According to DFT (r2SCAN), copper beryllium aluminum oxide (CuBeAlO3) (P3m1) has a modulus of elasticity in shear of 106 GPa and a tensile modulus of 270 GPa.